A surface Ni atom (bonded to 4 Si, and to Si of the adsorbate; level with the adsorbate-free surface's top heavy atom) beside reacted SiCl2 (split into ClSi (on Ni and Si) and Cl (on Si)) on bare NiSi(010), in the setting Pnma, whose b is the shortest axis (coverage 0.89 per nm²) was studied in r²SCAN ΔSCF on r²SCAN+rVV10 geometries (remark: its lab check passed, but had no case like this; the thin slab distorts; the surface is metastable, as it has a lower form; its calibration, in a metal, may not carry over; other products may be lower), where its core-level Ni 2p3/2 binding energy (from the Fermi level, calibrated to one measured line) equals 853.32 eV.